{"compound": "La2MnVO6", "space_group": "P21/c", "method": "r²SCAN+U", "principal EFG component Vzz at the La site [×10²¹ V/m²]": -11.9, "ηQ(La)": 0.21, "abs(CQ) for La [MHz]": 59.1, "highest ν_NQR(La) [MHz]": 12.6, "principal EFG component Vzz at the Mn site [×10²¹ V/m²]": 1.45, "ηQ(Mn)": 0.05}
{"compound": "La4CuIn", "space_group": "C2/c", "method": "r2SCAN", "principal EFG component Vzz at the Cu site [×10²¹ V/m²]": 6.19, "ηQ(Cu)": 0.72, "abs(CQ) for Cu [MHz]": 32.9, "highest ν_NQR(Cu) [MHz]": 17.8, "principal EFG component Vzz at the In site [×10²¹ V/m²]": -5.04, "ηQ(In)": 0.52}
{"compound": "Na4CaGe2Se6", "space_group": "C2", "method": "r²SCAN+rVV10", "principal EFG component Vzz at the Ca site [×10²¹ V/m²]": -0.56, "ηQ(Ca)": 0.63, "abs(CQ) for Ca [MHz]": 0.556, "highest ν_NQR(Ca) [MHz]": 0.114, "principal EFG component Vzz at the Ge site [×10²¹ V/m²]": -5.37, "ηQ(Ge)": 0.16}
{"compound": "C8H22MnSi2", "space_group": "P-1", "method": "r²SCAN+rVV10", "principal EFG component Vzz at the Mn site [×10²¹ V/m²]": -10.6, "ηQ(Mn)": 0.29, "abs(CQ) for Mn [MHz]": 84.8, "highest ν_NQR(Mn) [MHz]": 25.0}
{"compound": "La3Ni2Cu2Ge2Si2", "space_group": "Immm", "method": "r2SCAN", "principal EFG component Vzz at the Ni site [×10²¹ V/m²]": 4.36, "ηQ(Ni)": 0.32, "abs(CQ) for Ni [MHz]": 17.1, "highest ν_NQR(Ni) [MHz]": 8.69, "principal EFG component Vzz at the Cu site [×10²¹ V/m²]": 0.40, "ηQ(Cu)": 0.22}
{"compound": "Sr2Rh4AgSn3", "space_group": "P-4m2", "method": "r2SCAN", "principal EFG component Vzz at the Sr site [×10²¹ V/m²]": 1.48, "ηQ(Sr)": 0.23, "abs(CQ) for Sr [MHz]": 10.9, "highest ν_NQR(Sr) [MHz]": 1.81, "principal EFG component Vzz at the Ag site [×10²¹ V/m²]": 1.25, "ηQ(Ag)": 0.00}
{"compound": "SrPdBi2", "space_group": "Cmcm", "method": "r²SCAN+rVV10", "principal EFG component Vzz at the Sr site [×10²¹ V/m²]": -0.72, "ηQ(Sr)": 0.11, "abs(CQ) for Sr [MHz]": 5.32, "highest ν_NQR(Sr) [MHz]": 0.885, "principal EFG component Vzz at the Pd site [×10²¹ V/m²]": -2.36, "ηQ(Pd)": 0.86}
{"compound": "Sr2Ir3ZnSn4", "space_group": "P-4m2", "method": "r2SCAN", "principal EFG component Vzz at the Sr site [×10²¹ V/m²]": 3.31, "ηQ(Sr)": 0.51, "abs(CQ) for Sr [MHz]": 24.4, "highest ν_NQR(Sr) [MHz]": 3.98, "principal EFG component Vzz at the Zn site [×10²¹ V/m²]": 0.46, "ηQ(Zn)": 0.00}